DFT results

surface-bound CH₃CHCH on silicon-terminated NbSi₂(101̄2) was studied in optB88-vdW//rev-vdW-DF2 (remark: the same calculation in rev-vdW-DF2 missed its lab check), where its formation energy w.r.t. CH₄(g) + H₂(g) equals 1.92 eV. Within HISS, a peroxide center from intrinsic hole trapping (q = +2) in amorphous indium-gallium-zinc oxide with a metal atom ratio of 3:2:1 (on atoms up to a few Å from a valence-band-edge O atom initially bound to Zn at 1.89 and 1.95 Å and to In at 2.00 Å, Fermi energy at the conduction band edge, with respect to the perfect film) (remark: a learned potential made the glass; not checked against measurements, and a related check on crystals missed; one site in one model) is found to have an E_f (q = +2) of 4.28 eV. Within rev-vdW-DF2, adsorbed CCO on Ir(111) with preadsorbed CO at 3.9 per nm² (1.03 nm² surface supercell) (remark: this method missed its lab check on clean surfaces) is found to have a formation energy referenced to gas-phase CH₄, H₂O and H₂ of 2.89 eV and a coverage-induced change in adsorption energy from the clean surface (positive if weaker) of 0.17 eV. CH₃C(CH)CH on the Al/Sc-terminated (111) surface of Al₃Sc was studied in optB88-vdW//rev-vdW-DF2 (remark: the same calculation in rev-vdW-DF2 missed its lab check), where its formation energy w.r.t. CH₄(g) + H₂(g) equals 3.02 eV. A neutral Zr vacancy defect (Vac_Zr) in ZrB₂ (space group P6/mmm, #191) (Δμ_i ≤ 0 and vacancy E_f ≥ 0 as the only bounds on the rich limits, no limits from other compounds) was studied in RPBE on r2SCAN geometries (remark: not checked against measurements; may not be converged with the cell's size), where its Zr-rich formation energy equals 5.01 eV and its B-rich formation energy equals 2.02 eV. interstitial O in a non-crystalline In-Ga-Zn mixed oxide (In:Ga:Zn = 2:3:1 by moles of metal) (site hosting a peroxide (O₂²⁻) unit at defect charge 0, one O lying 2.10 and 2.13 Å from two In, the other 1.91 Å from Ga and 2.33 Å from In, electron chemical potential at the CBM, ½O₂ reference state) was studied in r2SCAN (remark: a learned potential made the glass; not checked against measurements, and a related check on crystals missed; one site in one model), where its E_f (q = 0) equals 0.93 eV and its E_f (q = -2) equals -0.91 eV. Within optB88-vdW//rev-vdW-DF2, CCHC adsorbed on Rh(111) with an C precoverage of 4.0 nm⁻² (1.01 nm² surface supercell) (remark: the same calculation in rev-vdW-DF2 missed its lab check on clean surfaces; the layer rearranges into a higher form than its reference, and a lower one may exist) is found to have a formation energy w.r.t. CH₄(g) + H₂(g) of 4.53 eV and a coverage-induced change in adsorption energy from the clean surface (positive if weaker) of 0.52 eV. SiCl₃ adsorbed on the N-precovered (7.3 nm⁻²), Si-terminated (112) surface of tetragonal MoSi₂ (1.24 nm² surface supercell) was studied in rev-vdW-DF2 (remark: this method missed its lab check on clean surfaces; the surface itself rearranges; the layer rearranges into a lower form than its reference; may include a further rebuilding of the surface), where its formation energy referenced to gas-phase HCl, SiH₄ and H₂ equals -3.10 eV. titanium vacancy in amorphous Ru₅₀Ti₅₀ (mean of the per-site values) was studied in r2SCAN (remark: not checked against measurements; a learned potential made the glass; only 1 site gave a value; sites were chosen for an easy hop of the host's atom), where its formation energy referenced to bulk Ti equals 2.28 eV. MoN(CO)₃(ads) on β-Mo₂N(001) (Mo/N-term.) was studied in RPBE//rev-vdW-DF2 (remark: the same calculation in rev-vdW-DF2 missed its lab check), where its formation energy referenced to solid Mo and gas-phase CH₄, H₂O, NH₃ and H₂ equals 5.86 eV. Within RPBE//rev-vdW-DF2, CH₃C(CH₂)(CH₃)NH₂ on the N/Ti-terminated (100) surface of TiN (remark: the same calculation in rev-vdW-DF2 missed its lab check) is found to have a formation energy referenced to gas-phase CH₄, NH₃ and H₂ of 3.92 eV. Within HSE06, N_O in amorphous In-Ga-Zn-O (In:Ga:Zn = 1:4:1) (at an O site with original Ga–O bond lengths of 1.83, 1.92 and 2.15 Å, E_F at the CBM, referenced to ½N₂ and ½O₂) (remark: a learned potential made the glass; not checked against measurements, and a related check on crystals missed; one site in one model; includes a lasting rearrangement of the glass) is found to have an E_f (q = +1) of 5.55 eV. fluorine substituting for oxygen in amorphous gallium zinc oxide with Ga:Zn = 5:1 (site: O, original coordination: 2 Ga (1.80, 1.83 Å) + 1 Zn (2.03 Å), Fermi level: CBM, reference states: ½F₂ and ½O₂) was studied in HSE06 (remark: a learned potential made the glass; not checked against measurements; one site in one model), where its E_f (q = +1) equals -0.19 eV. Within HISS, V_O defect in the interface region of a-HfO₂ on a-InGaZnO₄ (distance to interface 2 = 6.5 Å, in a-InGaZnO₄, neighbors 1 × Ga, 1 × In, 1 × Zn, E_F − E_VBM(a-InGaZnO₄) = 0, μ from the O₂ molecule) (remark: one site in one model; not checked against measurements) is found to have an E_f (q = +1) of 2.16 eV and an E_f (q = 0) of 4.44 eV. Ti(CH3NCH2)(N(CH3)2) adsorbed on Si-terminated C54-TiSi2(111) was studied in rev-vdW-DF2 (remark: this method missed its lab check), where its formation energy relative to Ti(s), CH₄(g), NH₃(g) and H₂(g) equals 1.84 eV. c-[C(CH₂CH₃)CH₂CH₂CHCH] adsorbed on RuAl(100) with Al termination was studied in r2SCAN+rVV10//rev-vdW-DF2 (remark: the same calculation in rev-vdW-DF2 missed its lab check), where its formation energy w.r.t. CH₄(g) + H₂(g) equals 6.15 eV. interstitial F in a non-crystalline In-Ga-Zn mixed oxide (In:Ga:Zn = 1:2:1 by moles of metal) (at a site where it rests at charge -1 as a fluoride ion, with F bonded to Ga at 2.18 Å, In at 2.19 Å, Zn at 2.49 Å, Fermi level at the conduction band minimum, against ½F2) was studied in HISS (remark: a learned potential made the glass; not checked against measurements; one site in one model), where its E_f (q = -1) equals -3.69 eV. interstitial H near the interface of HfO2/SiO2 on Si(001) (6.5 Å into the Si from interface 1, the upper (001) face of Si against SiO2, bonded to 2 Si at charge +1, bonded to 1 Si at charge -1, Fermi level at the VBM of Si, against H2 molecules) was studied in HSE06 (remark: one site in one model; not checked against measurements), where its E_f (q = 0) equals 1.73 eV and its E_f (q = -1) equals 2.41 eV. A neutral Si vacancy defect (Vac_Si) in CoSi₂ (space group Fm3̄m, #225) was studied in PBEsol on r2SCAN geometries (remark: not checked against measurements), where its formation energy referenced to bulk Si equals 2.58 eV. Within HISS, F on O's site in amorphous In2O3 (at an O site originally bonded to In at 2.04 Å, In at 2.05 Å, In at 2.10 Å, Fermi level at the conduction band minimum, against ½F2 and ½O2) (remark: a learned potential made the glass; not checked against measurements; one site in one model; may include the glass's own relaxation; the ion has left its site, so it's more like an interstitial near a neutral vacancy) is found to have an E_f (q = -1) of -0.30 eV. interstitial F in a non-crystalline In-Ga-Zn mixed oxide (In:Ga:Zn = 3:1:1 by moles of metal) (site-averaged, E_F at the CBM, relative to ½F₂) was studied in DD-PBE0 (remark: a learned potential made the glass; not checked against measurements), where its E_f (q = -1) equals -3.21 eV. a vacancy of W in amorphous W39Si23N38 (mean over sites) was studied in RPBE on r2SCAN geometries (remark: not checked against measurements; a learned potential made the glass; sites were chosen for an easy hop of the host's atom), where its formation energy referenced to bulk W equals 0.97 eV. Within r2SCAN+rVV10//rev-vdW-DF2, cyclo[C(CC)CHCHCHCH] adsorbed on Mo(110) (remark: the same calculation in rev-vdW-DF2 missed its lab check) is found to have a formation energy w.r.t. CH₄(g) + H₂(g) of 6.57 eV. Within HSE06, near-interface N vacancy in Si₃N₄/Si(001) (0.3 Å into a-Si₃N₄ from interface 1, 3 Si neighbors, E_F = E_VBM(Si), N₂ molecule reference) (remark: one site in one model; the carrier is trapped on other atoms nearby; the defect moves or rebonds away from this site; not converged with the cell's size; not checked against measurements) is found to have an E_f (q = 0) of 3.04 eV.